Compound; Space group; System; Theory; Remark; Result; experimental value
intermetallic MgIrCuAl; F-43m, No. 216; Pd_{Ir}, sublattice concentration 1/8; PBEsol; -; substitution energy -0.3 eV; -
ScCoFeGe2; I-4m2; -; LDA; doubtful: it includes the strain energy of another functional's geometry; energy of formation -0.5 eV per atom; -
ordered NaCl0.8Br0.2; C2/m, No. 12; -; r2SCAN; -; mean electron mass 0.39 electron masses; -
La4PdAg3; P4/mmm; Li substituting for Ag (14-fold site), 1 in 12; PBEsol; -; substitution energy 0.6 eV; -
calcium nickel silicide (CaNi4Si6); I-42m, No. 121; Zn_{Si} (8-fold site), sublattice concentration 1/18; r2SCAN; -; substitution energy -0.4 eV; -
ordered AlAs0.6Sb0.4; R3m, No. 160; Ge_{As} (site 1 of 3), sublattice concentration 1/21; PET-OMAD-S (machine-learned potential); -; substitution energy 1.2 eV; -
intermetallic Mg3Y3Pt2Al; P-62m, No. 189; -; PET-OMAD-S (machine-learned potential); -; "elastic constant C44 42.79 GPa; Poisson's ratio (Hill average) 0.348; longitudinal speed of sound in a polycrystal 4.038 km/s; transverse speed of sound in a polycrystal 1.948 km/s; elastic Debye temperature 234.7 K"; -
magnesium mercury tin phosphide (MgHgSn2P4); I-4, No. 82; Ge_{P}, sublattice concentration 1/16; PET-MAD-S 1.6 (machine-learned potential); -; substitution energy 1.2 eV; -
lithium uranium nitride (Li2UN2); P-3m1, No. 164; -; PET-OMat-S (machine-learned potential); -; energy of formation -1.0 eV per atom; -
CuS2; R-3m; neutral S-on-Cu antisite, 24-atom cell, Cu-rich; PBEsol; -; defect formation energy 2.5 eV; -
Hf2ZnSi; P21/m; -; r2SCAN; -; "lattice constant a 5.325 Å; lattice constant b 3.709 Å; lattice constant c 7.593 Å; density 10.60 g/cm³; mean distance to the nearest neighbour 2.576 Å; β of the conventional cell 109.9 °"; -
zinc-blende InAs; F-43m; C substituting for As, 1 in 16; TM; doubtful: it includes the strain energy of another functional's geometry; substitution energy 2.9 eV; -
zinc oxide (ZnO); Pnma, No. 62; (001) surface plane, 13.0-Å-thick slab; HSE06; -; ionization potential 6.2 eV; ZnO (P63mc): ionisation energy 7.4 eV
scandium palladium silicide (Sc5Pd4Si6); C2/m, No. 12; W_{Sc} (12-fold site), sublattice concentration 1/10; HSE06; -; density of states within about 0.4 eV of the Fermi level 0.297 states/eV per atom; -
intermetallic Ba2AuIn3Al4; P-4m2, No. 115; V_{Ba}⁰, 30-atom supercell; r2SCAN; -; "mean outward shift of the defect site's first shell of neighbours -0.026 Å; largest shift of a host atom 0.117 Å"; -
barium titanium tin sulfide (Ba4TiSn3S12); I4mm, No. 107; -; r2SCAN; doubtful: the cell and its end members may not have kept one structure; energy of mixing from BaTiS3 and BaSnS3 in the P4mm structure 23.42 meV/atom; -
Mn3Al9Si; P63/mmc; Zn substituting for Al (13-fold site), 1 in 18; LDA; doubtful: the moment doesn't fit the electron count, so bands are partly filled on this k-mesh; "net spin moment of the cell 4.026 μB; largest spin moment on one atom 0.931 μB"; -
cesium rubidium silver antimonide (CsRbAgSb); P21/m, No. 11; V_{Rb}⁰, 32-atom supercell; PBEsol; -; "net spin moment of the cell 0.966 μB; largest spin moment on one atom 0.079 μB"; -
HfGeO4; P4/nbm, No. 125; (100) surface plane, 5.1-Å-thick slab; r²SCAN+D3(BJ)-ATM; -; ionization potential 7.7 eV; -
Hg3SeTe2; Imm2, No. 44; -; PBEsol; -; energy of formation -0.2 eV per atom; -
silver rhodium bromide (Ag2RhBr6); P-31m, No. 162; V_{Br}⁰, 27-atom supercell; LDA; -; density of states within about 0.4 eV of the Fermi level 0.659 states/eV per atom; -
famatinite-type Cu3AsSe4; -; Pd_{As}, sublattice concentration 1/4; HSE06; -; density of states within about 0.4 eV of the Fermi level 0.186 states/eV per atom; -
intermetallic SrCa2Au3; P4/mmm, No. 123; (101) surface plane, 13.8-Å-thick slab; LDA; doubtful: it includes the strain energy of another functional's geometry; surface energy 0.9 J/m²; -
K2PuCl6; C2/m; (001) surface, 12.0 Å film; HSE06; doubtful: the cells may differ in a second way, such as a distortion that only some of them made, so their differences needn't come from the stated change; electron affinity 4.8 eV; -